a Si dangling bond (backed by two Si and one Ge) with N in place of the Si near the interface of SiO2 on Si0.5Ge0.5(001) strained to Si (located in Si0.5Ge0.5, interface 2 at a distance of 0.8 Å) was studied in TASK (remark: one site in one model; shallow levels aren't counted), where its equilibrium defect charge state across the full band gap of Si0.5Ge0.5 equals 0.00 e.

The F-Ti pair (F(O)–Ti(Ga)) in β-gallium oxide in C2/m (charge +1, spin 1/2, on the O site with 3 Ga at a mean 1.91 Å and the Ga site with 6 O at a mean 2.00 Å, about C1 symmetry, nucleus: Ga with 5 O at 1.91 to 2.00 Å, 3.25 Å from the atom with the most spin) was studied in PBEsol on HSE06 geometries, where its ⁶⁹Ga quadrupole coupling constant equals 27.8 MHz and its N↑ − N↓ in the atom's Voronoi cell equals 0.008 electrons.

an adsorbed fluorine atom on freestanding single-layer WS2 (2H phase) under a biaxial tensile strain of 4% was studied in rev-vdW-DF2 (remark: not checked against measurements), where its zero-charge defect formation energy, F2 gas reservoir equals -0.54 eV.

Vacancy-mediated migration of Fe in ditantalum nitride in P-31m (on the Ta sublattice, in a pair with one Ta vacancy) was studied in RPBE on r2SCAN geometries (remark: not checked against measurements), where its vacancy–solute binding energy, positive for attraction equals 0.28 eV.

Within LAK on r2SCAN geometries, an O atom (bonded to 2 In and 2 Ga; 3.95 Å from the defect) at an O vacancy (charge 0; the missing O was bonded to 3 In; nearest metals In at 1.7 Å, In at 2.0 Å, In at 2.2 Å, In at 3.2 Å and In at 3.3 Å) in In-Ga-O in the amorphous phase (In:Ga at. ratio 2:1) (remark: such values missed their lab check; a learned potential made the glass; the sign means little, as η is near 1) is found to have a ¹⁷O quadrupolar coupling constant C_Q of 2.45 MHz.

O interstitial near the amorphous Al2O3/amorphous InGaZnO4 interface (3.0 Å into the amorphous InGaZnO4 from interface 2, bonded to 1 In + 1 O + 1 Zn at charge 0, bonded to 1 Al + 2 In + 1 Zn at charge -2, Fermi level at the VBM of amorphous InGaZnO4, against O2 molecules) was studied in r²SCAN (remark: one site in one model; includes a wider rearrangement of the stack; not converged with the cell's size; its depth differs with its charge; not checked against measurements), where its E_f (q = -2) equals 1.99 eV.

Within r2SCAN+rVV10, the band of the O-H stretch of weakly hydrogen-bonded OH bonded to Si (the lower in wavenumber of 2 such; one mode per cell) at the reacting site before the step O-H* + Hf(NEt2)4 → O-Hf(NEt2)3* + HNEt2 on α-cristobalite SiO2(101) surface with 4.9 single silanol groups per nm² (lateral cell size 1.6 nm²) is found to have an average length of the bonds undergoing the stretching vibration of 0.968 Å, a Cartesian IFC between the bonded atoms in the bond direction of 47.1 eV/Å² and a d(H···O) of 2.30 Å.

Within LAK on r2SCAN geometries, an O atom (bonded to 4 In; 2.62 Å from the defect) at an O vacancy (charge +2; the missing O was bonded to 3 In and 1 Zn; nearest metals Zn at 2.2 Å, In at 2.4 Å, In at 2.5 Å, In at 2.6 Å and In at 3.0 Å) in a-InGaZnO (In:Ga:Zn = 5:1:3) (remark: such values missed their lab check; a learned potential made the glass) is found to have a ¹⁷O quadrupolar coupling constant C_Q of 3.03 MHz.

A Cl atom (bonded to W) of intact adsorbed WOCl4 on pristine NiAl(110) (adsorption density 1.08 nm⁻²) was studied in r2SCAN on r2SCAN+rVV10 geometries (remark: partly dissociated, with a bond stretched by over 18%; a charge-transfer final state, so the main line may lie higher), where its Bader charge on Cl in the core-hole state, including the charge of the hole equals 0.03 e and its ΔN_Bader of the adsorbate (core-hole state minus ground state, overestimates charge transfer) equals 0.86.

The Sc-Ti pair (Sc(Mg)–Ti(Mg)) in magnesium oxide (charge 0, spin 3/2, about C2v symmetry, nucleus: Sc with 6 O at 2.12 to 2.22 Å, part of the defect, 2.71 Å from the atom with the most spin) was studied in r2SCAN on HSE06 geometries, where its N↑ − N↓ in the atom's Voronoi cell equals 0.491 electrons.

Within RPBE on r2SCAN geometries, Os on Si's site in CoSi2 in Fm-3m (remark: not checked against measurements) is found to have an Os impurity formation energy, referenced to bulk Os and bulk Si of 0.93 eV.

Within optB88-vdW on rev-vdW-DF2 geometries, an ordered monolayer of the sulfonic acid C6H6O3S (R-SO3H → RSO3* + H*, R = phenyl, H* on a surface anion) on unpassivated (110) face of rutile-structured GeO2 (remark: not checked against measurements; sensitive to the slab's thickness; a small difference, which magnifies errors) is found to have a ΔE_rxn per additional molecule for a coverage change from 2.80 to 3.74 nm⁻² (exothermic if negative) of -1.7 eV.

Within LAK with a full core hole on r2SCAN geometries, an O atom (neighbours Ga at 1.90 Å (which has 4 O), Ga at 1.93 Å (5 O), Zn at 2.05 Å (6 O), Zn at 2.12 Å (4 O)) in Ga-Zn-O in the amorphous phase (Ga:Zn at. ratio 2:1) (defect-free, melt-quenched sample 1, broadened by 1 eV, energy scale aligned to the experimental peak of ZnO) (remark: not checked against measurements; a learned potential made the glass) is found to have an O K-edge absorption cross section at the 1st of 4 peaks of 1.01 Mb, an O K-edge XANES peak height (absolute cross section, 2nd of 4 peaks) of 1.02 Mb, an O K-edge absorption cross section at the 3rd of 4 peaks of 0.87 Mb and an O K-edge absorption cross section at the 4th of 4 peaks of 0.52 Mb.

Within ωB97M-V/C-PCM//B3LYP-D4, the aqueous cleavage of the Si-C bond of Si(OH)2-CH2 in the ring Si(OH)2CH2(SiH2CH2) (a cluster model of SiC or SiCO) by water (in pure water, 3 extra waters treated explicitly, associative pathway other than the most favorable one found) (remark: this method missed its lab check) is found to have a free energy of activation ΔG_act (25 °C, max. rise from reactants or any prior minimum) of 132.6 kJ/mol.

Interstitial P in wurtzite GaN in P63mc (in the growth that favours it most, with chemical potentials relative to the elements of -0.78 eV for P) was studied in r2SCAN with HSE06 band edges (remark: a lower state may be missing; not checked against measurements), where its ΔE_f(q = +2) with the Fermi energy at the VBM equals 4.35 eV.

The recoil ejection of Cl from the surface of hydroxylated α-Al2O3(0001), with 15.3 bridging OH per nm², then modified (OH replaced by Cl: 0.7 per nm²) (chlorine at the very top of the slab, attached through 1 Cl–Al bond, recoiling perpendicularly outward, 0 K, 1.37 nm² cell) was studied in HSE06 on r2SCAN geometries (remark: not checked against measurements), where its energy required to fully detach neutral Cl without re-optimisation of any atomic positions equals 5.17 eV.

Within DD-PBE0 on HSE06 geometries, a Ta dopant on an Al site in aluminum nitride (charge +1, spin 1/2, about Cs symmetry, nucleus: Ta with 5 N at 1.96 to 2.78 Å, part of the defect and with the most spin) (remark: transition-metal guests' couplings missed their lab check; much of the isotropic part may be the PAW potential's error; the PAW potential made test molecules' isotropic parts too large; the orbital term is left out, and may be large; the isotropic part lacks core polarization) is found to have an isotropic part a_iso of the ¹⁸¹Ta hyperfine tensor of -413 MHz.

The etch step *ReCl2 + *Cl → ReCl3(g) (the Re is an adatom, and takes Cl from the terrace) on Re(0001) with its terrace covered by 3.8 Cl per nm² (lateral cell area of 1.05 nm²) was studied in r2SCAN+rVV10 (remark: the saddle covers only part of the step; the saddle may be that of another motion), where its ZPVE correction to the reaction barrier equals -0.01 eV.

Within r²SCAN, the Be-H pair (Be(Ga)–H(i)) in CuAu-I ordered InGaAs2 in P-4m2 (ordered phase of the alloy, minimum-energy defect configuration at each q) (remark: not checked against measurements) is found to have a relaxation volume ΔV_rel of the 0 charge state of -0.3 Å3, a slope of the defect formation energy versus biaxial strain in the (001) plane (tensile positive) for charge state 0 of -12 meV/%, a minimum strain derivative of the defect formation energy over orientations, uniaxial tension along [100] of the tetragonal cell, charge state 0 of -28 meV/% and a max. dE_f/dε over orientations (uniaxial stress ∥ [100], tetragonal cell, tensile ε > 0, q = 0) of 16 meV/%.

the gas-phase dissociative ionization e⁻ + PtCl2(PMe3) → PtCl(PMe3) + Cl⁺ + 2 e⁻ was studied in r2SCAN-D4//ωB97X-D3(BJ) (remark: not checked against measurements; includes a large, rough spin-orbit shift), where its reaction threshold energy from thermochemistry at 0 K equals 16.72 eV.

A Se dopant on an O site in bixbyite indium oxide in Ia-3 (overall spin moment 1 μB when the defect charge is +1, 0 μB when it is 0) was studied in HSE06 + one-dimensional multiphonon theory (remark: one charge is never the lowest (negative U); other routes probably dominate; such values missed their lab check badly, and real capture can be far faster), where its electron trapping cross-section at 300 K, direct multiphonon mechanism, trap charge +1 before capture equals 4.2e-15 cm², its electron trapping cross-section at 150 K, direct multiphonon mechanism, trap charge +1 before capture equals 1.1e-14 cm², its electron trapping cross-section at 450 K, direct multiphonon mechanism, trap charge +1 before capture equals 2.4e-15 cm², its direct multiphonon electron capture coefficient at 300 K for the defect in charge state +1 equals 1.1e-07 cm³/s and its apparent activation energy for thermally activated electron capture, from σ_n(T) near 300 K, capture at charge +1 equals -0.04 eV.

the ligand redistribution GeH2Cl2(g) + BH3(g) → GeH3Cl(g) + BH2Cl(g) was studied in ωB97M-V//ωB97X-D3(BJ) (remark: not checked against measurements), where its enthalpy of the singlet transition state relative to the separated reactants at 298 K equals 34.6 kJ/mol.

Within PBEsol + defect scattering theory, S on Si's site near Si on Ti's site in titanium disilicide in Fddd (cell axes in order of increasing length a, b, c) (remark: not checked against measurements) is found to have a Δρ_0,avg/c in the dilute limit of 30.8 μΩ cm per at.%.

the TS for inward diffusion of O at Ru(10-10) (the weakest-bound atom of a 10.1 O atoms/nm² adlayer (7 per cell), others kept on the surface, between its most stable site within 2.15 Å below the surface and that 2.15–4.3 Å deep) was studied in rev-vdW-DF2 (remark: the saddle leads to a state with another adatom moved), where its lower frequency of the two O modes orthogonal to the reaction coordinate in a rigid host equals 470 1/cm and its wavenumber ν̃ of the higher of two localised O modes across the path in a static lattice equals 806 1/cm.

Within r²SCAN, ZrO2 in the antipolar Pbca structure, dual-substituted on the cation sublattice with 3.12% Y and 3.12% V (σ = 0, single SQS configuration, Zr30YVO64) (remark: not checked against measurements) is found to have an energy referenced to the polar Pca21 structure of 1.2 meV per formula unit.

amidinate ligand loss Al(Me-amd)(CH3)2* → Al(CH3)2* + Me-amd* on mixed Al/Ru-terminated RuAl(110) (Me-amd: N,N'-dimethylacetamidinate) was studied in harmonic transition-state theory on RPBE//rev-vdW-DF2 (remark: further bonds break past the saddle), where its decadic logarithm of the forward rate coefficient in s⁻¹ at 200 °C equals 12.6, its decadic logarithm of the forward rate coefficient in s⁻¹ at 300 °C equals 12.6, its decadic logarithm of the forward rate coefficient in s⁻¹ at 400 °C equals 12.7, its log10 of the reverse rate coefficient in s⁻¹ per surface site at 300 °C, for unit coverages of the reacting species equals 6.1 and its log10 of the fraction of gas-phase collisions with the surface that lead to reaction at 300 °C equals -9.4.

Within r2SCAN-D4/SMD//B3LYP-D4 with no outer waters, the aqueous conversion of [Zr(C4H5NO4)(OH)2(H2O)2] (pentagonal bipyramidal, singlet, ligand bound by 1 amine N and 2 carboxyl O) to [Zr(C4H5NO4)(OH)2(H2O)3] (dodecahedral, singlet, ligand bound by 1 amine N and 2 carboxyl O) (balanced by liquid water; ligand, in any protonation state: iminodiacetate) (remark: not checked against measurements) is found to have a standard ΔG at 25 °C of 18.6 kJ/mol.

Within PBE0-D3(BJ)/SMD//B3LYP-D4, the aqueous oxidation of the Si-C bond in SiF3-CH2SiH3, a cluster model of SiC or SiCO, by H2O2 (stepwise oxidation mechanism, 3 additional explicit waters, etchant concentration 1 mol/L) (remark: this method missed its lab check) is found to have a free energy of activation ΔG_act (25 °C, max. rise from reactants or any prior minimum) of 115.4 kJ/mol and a log10 of the Eyring rate constant per bond (s⁻¹) at 25 °C and 1 M etchant of -7.4.

The reaction Cu(acac)2 → Cu(acac)* + acac* (dissociative adsorption) on bare Al(111) (1.10 nm² cell) was studied in r2SCAN+rVV10 (remark: crowded by its periodic images; the saddle covers only a later part of the step), where its TS bond length of the shorter of the two Cu–O bonds that are cleaved equals 2.05 Å, its transition-state interatomic distance of the Cu–O bond broken in the reaction, larger of two values equals 2.82 Å and its lower bound on the imaginary vibrational wavenumber of the transition state equals 100 1/cm.

Within PBEsol on HSE06 geometries, the Si-vacancy pair (Si(Ga)–V(As)) in gallium arsenide (charge +1, spin 1/2, about Cs symmetry, nucleus: As with 4 Ga at 2.44 to 2.50 Å, 6.13 Å from the atom with the most spin, mean of 2 alike) (remark: this charge is never the stable one; the isotropic part lacks core polarization; in a test radical the isotropic part was over 25% off the all-electron value) is found to have a ⁷⁵As isotropic hfcc of 63.7 MHz and an axial hyperfine interaction parameter b for ⁷⁵As (where A∥ = a + 2b) of 10.2 MHz.

Within PBEsol ΔSCF on r2SCAN+rVV10 geometries, an F atom (bonded to C; one of 6 alike) of intact adsorbed hexafluoroacetylacetone (enol) on hydroxylated w-ZnO(0001) with a bridging OH coverage of 5.6 nm⁻² (adsorption density 0.92 nm⁻²) (remark: its lab check passed, but had no case like this; the slab has an unscreened polarization field; the slab's own field lowers the top's lines by roughly 0.2 eV against the substrate's; a bond of the surface opens) is found to have a F 1s binding energy (referenced to the vacuum level of the adsorbate-free surface, calibrated to one measured line) of 691.14 eV.

Within r2SCAN+rVV10, a freestanding Hf0.5Zr0.5O2 membrane with (001) faces and 6 cation layers, derived from the antipolar orthorhombic Pbca polymorph (indices based on a 10.0 × 5.2 × 5.1 Å unit cell, alternating Hf/Zr layers, 2 substitution(s) of 2 F for one O per 53 Å² on each side) (remark: not checked against measurements) is found to have a mean bond distance from surface O to its 3 nearest-neighbor cations of 2.10 Å, an average net atomic charge (Bader) of surface oxygen with 3 cation neighbors of -1.31 e, a mean bond distance from surface O to its 4 nearest-neighbor cations of 2.20 Å and an average net atomic charge (Bader) of surface oxygen with 4 cation neighbors of -1.35 e.